DFT results

1. the reaction CoCl2* + SiI3* → CoCl* + SiClI3* on Co/Si-terminated CoSi(100): RPBE//rev-vdW-DF2 (remark: this method puts whole depositions too far uphill; an adsorbate has partly split) reaction energy E_rxn, non-interacting separate adsorbates 0.61 eV
2. Ca2Hg in No. 62, r²SCAN meta-GGA geometry, axes labelled c, a, b from longest to shortest: r²SCAN ⟨v_F⟩ 3.92 ×10⁵ m/s
3. gas-phase dissociative ionization e⁻ + Ru(NMe2)3 → Ru(NMe2)2 + NMe2⁺ + 2 e⁻: ωB97M-V//ωB97X-D3(BJ) (remark: not checked against measurements; a ground state's spin is unsure; the ion is taken intact, though it has a lower isomer) minimum energy thermochemically required for the reaction at 0 K 11.78 eV
4. amorphous In-Ga-Zn-O (In:Ga:Zn = 1:3:2), In atom (neighbours O at 2.06, 2.07, 2.07, 2.24 and 2.36 Å; nearest metal Ga at 3.05 Å; 3.46 Å from the defect) at an O vacancy (charge +1; the missing O was bonded to 1 In, 1 Ga and 1 Zn; nearest metals Ga at 1.7 Å, Zn at 2.0 Å, In at 2.5 Å, Ga at 3.1 Å and In at 3.5 Å): LAK on r²SCAN geometries (remark: not checked against measurements; a learned potential made the glass; the isotropic part lacks core polarization; this form is never the stable one in HSE06) ¹¹⁵In Fermi contact hyperfine coupling -37.8 MHz, principal ¹¹⁵In hyperfine coupling constant of least magnitude -36.0 MHz, principal ¹¹⁵In hyperfine coupling constant of intermediate magnitude -38.5 MHz, ¹¹⁵In A-tensor principal value (largest by absolute value) -38.9 MHz
5. diamond-cubic Ge in Fd-3m, Cr on Ge's site: HSE (remark: an unsure finite-size correction; this method missed its lab check on levels) zero-phonon transition energy for electron capture by the q = 0 defect 0.50 eV
6. an adlayer of atomic O on Si-terminated hexagonal MoSi2(10-11), 1.07 nm² cell: optB88-vdW//rev-vdW-DF2 (remark: not checked against measurements; the surface itself rearranges; at best metastable in rev-vdW-DF2; lies above a mixture of thinner and denser layers in rev-vdW-DF2; may be far too high, as forms that rebuild the surface were set aside) mean reaction energy per adsorbate for forming the adlayer from O2(g), at 16.9 nm⁻² -3.67 eV
7. gaseous SnH(CF3), name: hydrido(trifluoromethyl)tin: binary-encounter-Bethe (BEB) theory on Hartree-Fock orbitals with an ωB97M-V threshold (remark: not checked against measurements) total ionization cross section at an incident electron energy of 10 eV 0.111 Å², total ionization cross section at an incident electron energy of 12 eV 0.547 Å², total ionization cross section at an incident electron energy of 15 eV 1.34 Å², total ionization cross section at an incident electron energy of 20 eV 2.62 Å², total ionization cross section at an incident electron energy of 30 eV 5.09 Å², total ionization cross section at an incident electron energy of 50 eV 7.38 Å²
8. Si-F bond cleavage in Si(SiH3)3-F (cluster model of halogen-etched Si) by aqueous OH⁻, 4 additional explicit H₂O, etchant at 1 mol L⁻¹, associative reaction path: LC-ωPBE-D3(BJ)/SMD//B3LYP-D4 (remark: this method missed its lab check; the change with temperature is unreliable) log10 of the reaction rate per bond in 1/s from the Eyring equation at 80 °C with 1 M etchant 9.1